DFT results

We ran r2SCAN on HSE06 geometries on a defect pair of a zirconium substitutional on aluminum and a zirconium substitutional on aluminum in corundum (Al₂O₃) (charge +1, spin 1/2, about D3 symmetry, nucleus: Al with 6 O at 1.81 to 2.00 Å, 2.93 Å from the atom with the most spin, mean of 6 alike) and found that its quadrupole coupling constant CQ(²⁷Al) is 2.44 MHz and its net spin within the atom's Voronoi cell is 0.001 electrons.
When a defect pair of a carbon substitutional on nitrogen and a zinc substitutional on aluminum in wurtzite AlN [P6₃mc, #186] (charge -1, spin 1/2, about C3v symmetry, nucleus: Al with 4 N at 1.86 to 1.90 Å, 4.89 Å from the atom with the most spin, mean of 3 alike) is calculated with PBEsol on HSE06 geometries, the quadrupole coupling constant CQ(²⁷Al) is -1.61 MHz and the net spin within the atom's Voronoi cell is 0.005 electrons.